According to r2SCAN on HSE06 geometries, N on O's site next to N on O's site in rutile SnO2 (P42/mnm) (charge +2, spin 1, about C1 symmetry, nucleus: Sn with 5 O at 2.01 to 2.06 Å and 1 N at 2.34 Å, 2.34 Å from the atom with the most spin) has a spin-up minus spin-down electron count in the atom's Voronoi cell of 0.034 electrons.

According to LC-ωPBE-D3(BJ)/SMD//B3LYP-D4, the aqueous-phase Si-O bond breaking of the silylated oxide or low-k film cluster model SiH(CH$_{3}$)$_{2}$-OSiH$_{3}$ by HF and H$_{3}$O⁺ together (3 further explicit waters, etchant at 1 mol/L, its parts already together, direct path with no adduct) (remark: this method missed its lab check; the change with temperature is unreliable) has a log10(k$_{Eyring}$/s⁻¹) per bond at 80 °C with 1 mol/L pre-associated etchant of 0.9.

At the r2SCAN+rVV10 level, the etch step *Al + *NH + HF(g) + H2O(g) → *Al-F + *NH-H + H2O(g) (HF splitting its H-F bond over Al and NH, with H2O as the proton's relay) on AlN(10$\bar{1}$0) with coadsorbed NH$_{2}$ (one on each surface Al) and H (one on each surface N) (0.93 nm² cell) shows a slab HOMO energy vs. vacuum before the reaction step of -5.28 eV and a LUMO level of the slab before the etch step (E$_{vac}$ = 0) of -1.14 eV.

At the rev-vdW-DF2 level, N in-diffusion at the ferromagnetic Co(0001) surface (the most weakly bound atom of an adsorbed layer of 4.2 N atoms/nm² (2 per cell), with the others left on the surface, from its most stable site on the surface to that up to 2.15 Å deep) (remark: not checked against measurements; a lower route may have been missed) shows an overall energy barrier without zero-point correction of 1.46 eV, a ΔE$_{ZPE}$ (transition state minus initial state) of 0 eV and a pre-exponential factor k$_{0}$ of the rate coefficient at 300 °C of 5.9e+12 s⁻¹.

At the PBEsol level, randomly placed interstitial N atoms in cubic CoSi (cobalt monosilicide) (P2$_{1}$3, cubic) (3.1 per 100 lattice sites, begun with parallel moments) shows a r.m.s. atomic displacement √⟨u²⟩ relative to the lattice sites of 0.12 angstrom, a max. principal strain vs. ideal crystal of equal volume, any cell, ±2 % points of 0.7 %, a mean coordination number (CN) of an interstitial with Si atoms of 2 and a mean coordination number (CN) of an interstitial with Co atoms of 2.7.

At the r²SCAN level, InSb (space group F-43m) doped with 4.5×10²⁰ cm⁻³ Mg occupying 3.12% of the In sublattice (periodic array of neutral dopants, at the undoped r2SCAN+rVV10 lattice, no spin-orbit coupling) (remark: not checked against measurements) shows a doped-to-undoped band velocity ratio at the Fermi surface, corrected for supercell band folding of 0.97, a Bloch character of the unfolded band at the Fermi energy of 99 %, a magnesium admixture in the band at the Fermi energy of 0.2 % and a replaced-atom character of the undoped band at the Fermi surface of 0.7 %.

At the harmonic transition-state theory on rev-vdW-DF2 level, the reaction Si$_{2}$H$_{6}$* + F* → SiH$_{3}$SiH$_{2}$* + HF* on Si-terminated Mo$_{5}$Si$_{3}$(110) (remark: this method missed its lab check on barriers; an earlier saddle may be higher; a reactant or product has no intact minimum) shows a log10 of the reverse rate constant in s⁻¹ at 300 °C, per site at unit coverages of 8.3.

According to HISS, the Cu$_\text{Si}$ defect in sinoite (disilicon dinitride oxide) (net spin 3 μB at charge 0 and 2 μB at charge -1) (remark: such values missed their lab check) has an E(q = 0, R$_{eq}$ of q = -1) − E(q = 0, R$_{eq}$ of q = 0) of 0.95 eV, a S (q = 0, from the q = -1 geometry) of 17, an effective phonon energy at charge 0, 0/-1 configuration coordinate of 48 meV, an E(q = -1, R$_{eq}$ of q = 0) − E(q = -1, R$_{eq}$ of q = -1) of 1.05 eV, a S (q = -1, from the q = 0 geometry) of 17 and an effective phonon energy at charge -1, 0/-1 configuration coordinate of 52 meV.

At the r2SCAN ΔSCF on r2SCAN+rVV10 geometries level, a Si atom (bonded to 4 F, and to O of the surface) of intact adsorbed SiF4 on hydroxylated anatase TiO2(001), with 4.7 terminal OH per nm² (coverage 0.78 per nm²) (remark: not checked against measurements; the real surface's full reconstruction is left out) shows a shift in Si 2p3/2 core ionisation energy relative to silicon attached to 4 F in SiF$_{4}$ gas of -2.51 eV, an initial-state contribution to the Si 2p3/2 core-level shift relative to Si bonded to 4 F in gas-phase SiF$_{4}$ of -0.37 eV and a core-hole screening part of the Si 2p3/2 CLS relative to Si coordinated to 4 F in an isolated SiF$_{4}$ molecule of -2.14 eV.

At the LDA level, P42/nmc tetragonal ZrO$_{2}$ containing 6.25% barium and 12.5% tantalum on the metal sites (stress-free, one quasi-random Zr26Ta4Ba2O64 cell) (remark: the same calculation in r2SCAN+rVV10 missed its lab check; the tetragonal cell is distorted, and is tetragonal only on average) shows a mean strain-clamped static permittivity, electronic plus ionic of 31.7, a smallest principal component of the clamped static dielectric tensor of 29.6, an intermediate principal value of the clamped static dielectric tensor of 31.0 and a greatest principal value of the static relative permittivity tensor at zero strain change of 34.6.

At the ωB97X-D3(BJ) level, an intermediate species in the vapor-phase ligand exchange of YCl$_{3}$ with AlI$_{3}$ producing YCl$_{2}$I and AlClI$_{2}$ (singlet, with both the old and the new bonds) shows a r_Y–Cl (bond cleaved in the reaction) of 2.84 angstrom, a Mayer bond order (MBO) of the Y–Cl bond cleaved during the reaction of 0.33, a r_Al–I (bond cleaved in the reaction) of 2.56 angstrom, a Mayer bond order (MBO) of the Al–I bond cleaved during the reaction of 0.81, an Y-I bond distance (bond that forms during the reaction) of 3.01 angstrom and a bond order (Mayer) of the Y–I bond formed on going from reactants to products of 0.53.

At the r2SCAN+rVV10//rev-vdW-DF2 level, the reaction AlH3(N(CH3)3)* → AlH3* + N(CH3)3* on Al/Ni-terminated NiAl(110) precovered with 1.2 iPr-amd per nm² (1.64 nm² cell, iPr-amd: N,N'-diisopropylacetamidinate) (remark: the same calculation in rev-vdW-DF2 missed its lab check on clean surfaces' barriers; only an estimate, as no saddle converged; the clean surface's cell may differ in width; the clean surface's value is doubtful) shows a transition-state energy relative to that on the clean surface, both referenced to the gas phase of 0.37 eV.